Calculated properties

With r2SCAN, we obtain for a (1 0 0)-oriented surface of C15 SrAl₂ a work function φ of 2.9 eV.
Calculations on Ba₂Ag₂HfSe₅ (#12) with G0W0 with spin-orbit coupling yield a calculated band gap of 1.1 eV.